r2SCAN molecular dynamics predicts that one impact of a neutral 50 eV Ar atom on (111)-oriented Si slab with each top Si atom singly terminated by Cl (incident along the normal, aimed at a point 0.1 Å from the highest Si atom, on a line that passes 0.10 Å from Cl 2.1 Å above the top and 0.10 Å from Si at the top, slab at 0 K, depths below the host's highest atom, negative above it) (remark: the slab is thin for this impact; one trajectory, not a mean) has a depth of the projectile at t = 47.3 fs of -3.28 Å, a depth of the projectile at t = 72.2 fs of -3.71 Å, a depth of the projectile at t = 98.8 fs of -4.19 Å, a depth of the projectile at t = 123.9 fs of -4.65 Å, a depth of the projectile at t = 150.9 fs of -5.16 Å and a depth of the projectile at t = 177.9 fs of -5.67 Å.